First-principles data

r²SCAN+rVV10 run on hydroxylated α-quartz SiO2(0001) surface with a geminal silanol density of 9.7 OH/nm², etch step (*O)2Si(OH)2 + HF(g) + HF(g) → (*O)SiF(OH)2 + *OH + HF(g) (HF breaking the Si-O back bond, with a second HF as the proton's relay), 1.44 nm² cell (remark: the saddle covers only a later part of the step) finished: Bader charge on the reacting O atom in the transition state = -1.49 e, Bader charge on the reacting Si atom in the transition state = 3.34 e